Simulation summary

compound; symmetry; case; method; work function [eV]; expt.
(010)-oriented PtSnTe surface; Pca21, no. 29; -; DFT-r2SCAN; 5.00; -
(11-22)-oriented Ti5Si3C surface; P63/mcm, no. 193; -; DFT-r2SCAN; 3.80; -
(10-10)-oriented Zr6FeBi2 surface; P-62m, no. 189; -; DFT-r2SCAN; 3.71; -
(10-11)-oriented AlB2-type NbB2 surface; -; -; DFT (LDA); 4.68; NbB2 (P6/mmm): work function = 4.03 eV (extrapolated to 0 K from linear high-temperature dependence)
(301)-oriented Ni3B surface; Pnma, no. 62; treated as non-magnetic; DFT-r2SCAN; 5.00; -
(11-20)-oriented ZrTi2 surface; P6/mmm, no. 191; -; DFT-r2SCAN; 4.14; -
Hf4Cd2O; C2/m; (10-1) surface; DFT-r2SCAN; 4.15; -
YPt2In; P63/mmc; (11-20) surface; DFT-r2SCAN; 3.97; -
(130)-oriented Hf3MnN surface; Cmcm, no. 63; -; DFT-r2SCAN; 4.03; -
(10-14)-oriented Nb6Zn7 surface; R-3m, no. 166; -; DFT-r2SCAN; 4.10; -
(031)-oriented Ni8ZnSi2 surface; Immm, no. 71; treated as non-magnetic; DFT-r2SCAN; 4.83; -
(01-13)-oriented AcHf2N3 surface; P-3m1, no. 164; -; DFT-r2SCAN; 2.27; -
(021)-oriented ZrPdAl2 surface; Cmcm, no. 63; -; DFT-r2SCAN; 4.47; -
(100)-oriented Ti2N surface; Fd-3m, no. 227; -; DFT-r2SCAN; 3.62; -
(130)-oriented CrB-type HfAl surface; Cmcm, no. 63; -; DFT-r2SCAN; 4.21; -
(10-1)-oriented HfTa5C6 surface; C2/m, no. 12; -; DFT-r2SCAN; 3.43; -
(101)-oriented L10 PdAg surface; -; -; DFT-r2SCAN; 4.84; -
(210)-oriented NbRhGe surface; Pnma, no. 62; -; r2SCAN+rVV10; 4.67; -
(30-31)-oriented CeCo3Cu2 surface; P6/mmm, no. 191; -; RPBE; 3.47; -
(02-21)-oriented Hg surface; R-3m, no. 166; -; DFT-r2SCAN; 4.32; Hg (solid, R-3m): work function = 4.49 eV (83 to 234 K, photoelectric threshold)
(10-10)-oriented Ti3AlC2 MAX phase surface; -; -; DFT (LDA); 4.17; -
(130)-oriented Zr3FeN surface; Cmcm, no. 63; -; DFT-r2SCAN; 3.75; -
(0001)-oriented La6SbI8 surface; R-3, no. 148; -; r2SCAN+rVV10; 3.75; -
DyRh2P2; P4/nmm; (100) surface; DFT-r2SCAN; 4.22; -
(107)-oriented Ca4Mg3 surface; I4/mmm, no. 139; -; DFT-r2SCAN; 3.18; -
(10-1)-oriented TmPt3Si2 surface; C2/m, no. 12; -; DFT-r2SCAN; 4.65; -
YNiAl2; Cmcm; (130) surface, no spin; DFT-r2SCAN; 3.68; -
(20-1)-oriented Ag3BiSe4 surface; C2/m, no. 12; -; DFT-r2SCAN; 5.39; -
(010)-oriented Pd5TlSb3 surface; Cmcm, no. 63; -; DFT-r2SCAN; 4.45; -
TiTaN; P4/nmm; (001) surface; r2SCAN+rVV10; 2.90; -
(112)-oriented SrMgPd surface; Pnma, no. 62; -; DFT-r2SCAN; 3.06; -
(021)-oriented Pt2MnSi surface; Cmcm, no. 63; -; DFT-r2SCAN; 4.72; -